Calculated properties

According to revPBE, Se_S (site 2 of 5) in a sheet of Hf2Zr3S10 (on 1 of 20 sublattice sites) has an ionization potential of 6.3 eV.

According to PBE+D3(BJ), the rhombohedral In5As3Sb2 (11-20) surface (space group R3m) (6.6 Å thick film) has an ionization potential of 4.8 eV.

At the PBE+D3(BJ) level, the 2H-carborundum (10-10) surface (film thickness: 21.4 Å, termination: H) shows an ionization potential of 4.9 eV.

At the RPBE+D3 level, a 2D slab of rhombohedral In2SeS (space group R3m) (1 ML) (remark: doubtful) shows an ionization potential of 6.0 eV.

According to r2SCAN, the rhombohedral ScZnInO4 (11-20) surface (space group R3m) (5.1 Å thick film) has an ionization potential of 5.6 eV.

At the PBEsol level, the (100) surface of tetragonal YOF (space group P4/nmm) (3.8 Å film) shows an ionization potential of 5.7 eV.

According to HSE06@PBE, a (110) film of AlSb (about 9 Å thick, with As for the outermost Sb) has an ionization potential of 5.3 eV.

According to HSE06@PBE, the tetragonal lithium magnesium nitride (101) surface (space group P42/mmc) (5.8 Å thick film) has an ionization potential of 4.1 eV.

According to PBE, a 2D slab of tin(IV) selenide has an ionization potential of 6.0 eV.

According to PBE, a (10-10)-cut slab of zinc(II) sulfide (ca. 13 Å thick, outermost sulfur exchanged for selenium) has an ionization potential of 5.5 eV.

According to PBE, the orthorhombic titanium orthosilicate (100) surface (space group Cmmm) (6.3 Å thick film) has an ionization potential of 7.8 eV.

According to PBEsol, a (11-20)-cut slab of B2NP (thickness t ≈ 7 Å (ordered-cell indices), Sb substitution at the outermost P sites) has an ionization potential of 4.5 eV.

According to PBE+D3, a sheet of Zn2PI (space group R3m) (3 layers) (remark: doubtful) has an ionization potential of 4.4 eV.

At the PBE+D3(BJ) level, the trigonal CdHgTe2 (11-20) surface (space group P3m1) (4.6 Å thick film) shows an ionization potential of 5.3 eV.

At the PBEsol level, the rhombohedral In4GaAs5 (11-20) surface (space group R3m) (6.4 Å thick film) shows an ionization potential of 4.9 eV.

At the PBE level, the trigonal Ga3PAsSb (11-20) surface (space group P3m1) (4.1 Å thick film) shows an ionization potential of 5.2 eV.

According to PBEsol, a (010)-cut slab of hafnium zirconate (approximately 7 Å in thickness, {100}-oriented with respect to the parent tetragonal axes) has an ionization potential of 5.8 eV.

According to PBE, the α-gallia (0001) surface (space group R-3c) (4.5 Å thick film) has an ionization potential of 6.2 eV.

According to HSE06, the (11-20) surface of Cd3S2Se (space group P3m1) (8.5 Å film) has an ionization potential of 6.5 eV.

At the r2SCAN+rVV10 level, a 2D slab of orthorhombic SnGeSe2 (space group Pmc21) (3-layer) (remark: doubtful) shows an ionization potential of 5.0 eV.

At the PBEsol level, the rhombohedral GaAlP2 (11-20) surface (space group R3m) (5.8 Å thick film) shows an ionization potential of 5.6 eV.

According to PBEsol, the (001) surface of orthorhombic ZnSb (space group Pbca) (8.1 Å film) has an ionization potential of 4.6 eV.

According to r2SCAN, the orthorhombic Ga3PAs2 (100) surface (space group Imm2) (7.9 Å thick film) has an ionization potential of 5.4 eV.

According to PBE0@PBE, the (110) surface of rock-salt SrS (space group Fm-3m) (12.9 Å film) has an ionization potential of 5.2 eV.

At the PBE level, the hexagonal SrIn2SbP (11-20) surface (space group P63mc) (4.4 Å thick film) shows an ionization potential of 3.8 eV.

According to HSEsol, a 2D slab of hafnium(IV) selenide has an ionization potential of 6.0 eV.

According to r2SCAN, the (11-20) surface of InBP2 (space group R3m) (7.3 Å film) has an ionization potential of 5.2 eV.

According to rev-vdW-DF2, a 2D slab of rhombohedral MnBi2S2Te2 (space group R3m) (1 ML) (remark: doubtful) has an ionization potential of 4.5 eV.

At the PBEsol level, the trigonal In3As2Sb (11-20) surface (space group P3m1) (8.8 Å thick film) shows an ionization potential of 4.8 eV.

According to r2SCAN+D3(BJ), the (100) surface of InAlP2 (space group P-4m2) (18.0 Å film) has an ionization potential of 5.5 eV.

At the PBE0@PBE level, the rock-salt sodium hydride (110) surface (3.4 Å thick film) shows an ionization potential of 5.4 eV.

According to PBE, the (010) surface of InGa2Al2As5 (space group Cm) (4.1 Å film) has an ionization potential of 5.4 eV.